Simulation summary

C on O's site with added H near the interface of amorphous SiO2 on β-Ga2O3(-201), 3.2 Å into β-Ga2O3 from interface 1 by HISS (remark: one site in one model; includes a wider rearrangement of the stack; an unsure charge correction; its depth differs with its charge; the passivant doesn't stay bonded at the defect; not checked against measurements) => binding energy (positive if bound) relative to a free H atom (Fermi level at the VBM of β-Ga2O3) 8.58 eV